Simulation summary

| crystal | space group | functional | remark | highest optical phonon frequency at Γ [cm-1] |
|---|---|---|---|---|
| Ta2WMo | F-43m | PET-OMAD-S (machine-learned potential) | without LO-TO splitting | 221 |